DFT results

Zr₂BS in P6₃/mmc, No. 194, spin-orbit: if heavy by phonons alone in r²SCAN, at 300 K → phonon contribution to the electrical resistivity at room temperature at the r2SCAN level, with any spin-orbit coupling (SOC) correction included 27.68 μΩ cm, electron MFP at room temperature (r²SCAN, incl. SOC correction if any) 5.9 nm